{"formula": "amorphous HfO₂ with 6.7 OH/nm²", "case": "reaction O-H* + HfCl4 → O-HfCl3* + HCl at a full inhibitor layer of CF3C2H4SH (bound by CF3C2H4SH + OH* → C3H4SF3* + H2O; 3.3 per nm²), less one molecule per cell,, 1.19 nm² cell", "xc": "r²SCAN+rVV10", "remark": "one patch of a glass that a learned potential made", "Bader charge of the reacting O atom at the transition state [e]": -1.26, "Bader charge of the reacting H atom at the transition state [e]": 0.47, "Bader charge of the reacting Hf atom at the transition state [e]": 2.48, "Bader charge of the reacting Cl atom at the transition state [e]": -0.52}
{"formula": "clean tungsten (110) surface", "case": "reaction [C4H9S]* + Si(OH)(OtBu)3 → OH* + [C4H9S]Si(OtBu)3 (Si(OH)(OtBu)3 = tris(tert-butoxy)(hydroxy)silane) at a full inhibitor layer of butanethiol (bound by BuSH → C4H9S* + ½ H2; 6.1 per nm²), 1.48 nm² cell, gas at 10 Pa", "xc": "transition-state theory on rev-vdW-DF2//r²SCAN+rVV10", "remark": "not checked against measurements; a surface atom is drawn up, over an unknown barrier; an inhibitor lifts off the surface, over an unknown barrier; from a constrained structure, not a true saddle; with estimated vibrations", "log10 of the rate constant of the reaction from the adsorbed state in s⁻¹ (250 °C)": -104.3}
{"formula": "amorphous SiO2 with 4.1 OH per nm²", "case": "dicarbonyl(methylcyclopentadienyl)(nitrosyl)molybdenum adsorbed on a full inhibitor layer of (dimethylamino)trimethylsilane (bound by SiMe3(NMe2) + H* → SiC3H9* + C2H7N; 2.8 per nm²), less one molecule per cell,, 1.45 nm² cell, gas at 10 Pa", "xc": "transition-state theory on optB88-vdW//r²SCAN+rVV10", "remark": "not checked against measurements; one patch of a glass that a learned potential made; the slab has a lower form; with estimated vibrations", "log10 of the equilibrium fractional coverage by the intact molecule, ignoring reactions (250 °C)": -5.6}
{"formula": "TiN(111), with a full layer of O in the places of the next N, and H on one O in three, carrying the product of O-H* + Ru(EtCp)2 → O-Ru(EtCp)* + EtCpH", "case": "reaction Ru(EtCp)* + H2 → RuH(EtCp)* + H* (with that H on an atom that held the fragment), 0.93 nm² cell, gas at 10 Pa", "xc": "transition-state theory on rev-vdW-DF2//r²SCAN+rVV10", "remark": "not checked against measurements; the precursor's own reaction is doubtful; the reference surface relaxed to a lower form", "Arrhenius activation energy of the reaction from the adsorbed state (250 °C) [eV]": 0.59, "log10 of the rate constant of the reaction from the adsorbed state in s⁻¹ (250 °C)": 5.4, "log10 of the reverse rate constant in s⁻¹ (250 °C)": 12.9, "log10 of the forward rate per site in s⁻¹, ignoring the reverse reaction (250 °C)": -1.8}